Simulation summary

At the r2SCAN+rVV10 level, the 193Ir Mössbauer spectrum of IrBi4Br2 (space group C2/m) shows a quadrupole splitting (Ir) of 0.99 mm/s, a field gradient Vzz (Ir) of 6.11 ×10²¹ V/m² and a field gradient's asymmetry (Ir) of 0.56.
According to r²SCAN, the 193Ir Mössbauer effect in Sr2Ca2IrO6 (space group No. 5) has a quadrupole splitting (Ir) of -4.66 mm/s, a field gradient Vzz (Ir) of -29.1 ×10²¹ V/m² and a field gradient's asymmetry (Ir) of 0.48.
According to r²SCAN, the 193Ir Mössbauer effect in Sc8IrCu2 (space group No. 12) has a quadrupole splitting (Ir) of -2.03 mm/s, a field gradient Vzz (Ir) of -11.7 ×10²¹ V/m² and a field gradient's asymmetry (Ir) of 0.90.
According to r²SCAN, the 197Au Mössbauer effect in Ba2Au2In (space group No. 127) has a quadrupole splitting (Au) of 2.87 mm/s, a field gradient Vzz (Au) of 26.4 ×10²¹ V/m² and a field gradient's asymmetry (Au) of 0.39.
According to r²SCAN, the 197Au Mössbauer effect in Ni2Pd3Au (space group No. 123) has a quadrupole splitting (Au) of 0.28 mm/s, a field gradient Vzz (Au) of 2.60 ×10²¹ V/m² and a field gradient's asymmetry (Au) of 0.00.
At the r²SCAN level, the 193Ir Mössbauer effect in Y3Ir2In (space group No. 123) shows a quadrupole splitting (Ir) of 0.92 mm/s, a field gradient Vzz (Ir) of 5.97 ×10²¹ V/m² and a field gradient's asymmetry (Ir) of 0.00.
According to r²SCAN, the 197Au Mössbauer effect in Ca4Pt2Au (space group No. 166) has a quadrupole splitting (Au) of -0.03 mm/s.
According to r²SCAN, the 193Ir Mössbauer spectrum of Ti6IrGa3 (space group P21/m) has a quadrupole splitting (Ir) of 1.21 mm/s, a field gradient Vzz (Ir) of 7.37 ×10²¹ V/m² and a field gradient's asymmetry (Ir) of 0.64.
At the r²SCAN level, the 193Ir Mössbauer effect in Ba4InIrO8 (space group No. 65) shows a quadrupole splitting (Ir) of 3.91 mm/s, a field gradient Vzz (Ir) of 25.4 ×10²¹ V/m² and a field gradient's asymmetry (Ir) of 0.01.
According to r²SCAN, the 193Ir Mössbauer effect in Ba4IrGa (space group No. 15) has a quadrupole splitting (Ir) of -2.16 mm/s, a field gradient Vzz (Ir) of -13.9 ×10²¹ V/m² and a field gradient's asymmetry (Ir) of 0.22.
According to r²SCAN, the 197Au Mössbauer effect in SrLaAuZn (space group No. 99) has a quadrupole splitting (Au) of -1.43 mm/s, a field gradient Vzz (Au) of -13.5 ×10²¹ V/m² and a field gradient's asymmetry (Au) of 0.00.
At the r²SCAN level, the 193Ir Mössbauer effect in Ni2IrPd (space group No. 166) shows a quadrupole splitting (Ir) of 1.31 mm/s, a field gradient Vzz (Ir) of 8.49 ×10²¹ V/m² and a field gradient's asymmetry (Ir) of 0.00.
At the r²SCAN level, the 197Au Mössbauer effect in RhCu5Au2 (space group No. 139) shows a quadrupole splitting (Au) of 0.82 mm/s, a field gradient Vzz (Au) of 7.73 ×10²¹ V/m² and a field gradient's asymmetry (Au) of 0.00.
According to r²SCAN, the 197Au Mössbauer spectrum of Mg2AuZn6 (space group C2/m) has a quadrupole splitting (Au) of 2.52 mm/s, a field gradient Vzz (Au) of 23.5 ×10²¹ V/m² and a field gradient's asymmetry (Au) of 0.27.
At the r²SCAN level, the 197Au Mössbauer effect in Cu2AuAl (space group No. 123) shows a quadrupole splitting (Au) of -0.77 mm/s, a field gradient Vzz (Au) of -7.31 ×10²¹ V/m² and a field gradient's asymmetry (Au) of 0.00.
At the r²SCAN level, the 197Au Mössbauer spectrum of Sc4AuGeC (space group Cmcm) shows a quadrupole splitting (Au) of 5.12 mm/s, a field gradient Vzz (Au) of 48.1 ×10²¹ V/m² and a field gradient's asymmetry (Au) of 0.14.
At the r²SCAN level, the 193Ir Mössbauer effect in Mg5IrAg (space group No. 123) shows a quadrupole splitting (Ir) of -0.03 mm/s.
According to r²SCAN, the 197Au Mössbauer spectrum of Zr3AuO (space group Cmcm) has a quadrupole splitting (Au) of 3.73 mm/s, a field gradient Vzz (Au) of 34.5 ×10²¹ V/m² and a field gradient's asymmetry (Au) of 0.35.
At the r2SCAN+rVV10 level, the 193Ir Mössbauer effect in IrIn4S2 (space group No. 12) shows a quadrupole splitting (Ir) of -4.43 mm/s, a field gradient Vzz (Ir) of -28.6 ×10²¹ V/m² and a field gradient's asymmetry (Ir) of 0.18.
According to r²SCAN, the 193Ir Mössbauer effect in La11Ir4In9 (space group No. 65) has a quadrupole splitting (Ir) of 6.12 mm/s, a field gradient Vzz (Ir) of 37.9 ×10²¹ V/m² and a field gradient's asymmetry (Ir) of 0.54.
At the r²SCAN level, the 197Au Mössbauer effect in LaAuAl4 (space group No. 63) shows a quadrupole splitting (Au) of 0.31 mm/s, a field gradient Vzz (Au) of 2.90 ×10²¹ V/m² and a field gradient's asymmetry (Au) of 0.27.
According to r²SCAN, the 197Au Mössbauer spectrum of AuVSe2 (space group P63/mmc) has a quadrupole splitting (Au) of -3.96 mm/s, a field gradient Vzz (Au) of -37.3 ×10²¹ V/m² and a field gradient's asymmetry (Au) of 0.03.
At the r2SCAN+rVV10 level, the 197Au Mössbauer effect in AuS2O6F2 (space group No. 2) shows a quadrupole splitting (Au) of -0.74 mm/s, a field gradient Vzz (Au) of -6.89 ×10²¹ V/m² and a field gradient's asymmetry (Au) of 0.31.
At the r²SCAN level, the 197Au Mössbauer effect in CaAu2S2 (space group No. 141) shows a quadrupole splitting (Au) of -5.00 mm/s, a field gradient Vzz (Au) of -46.1 ×10²¹ V/m² and a field gradient's asymmetry (Au) of 0.36.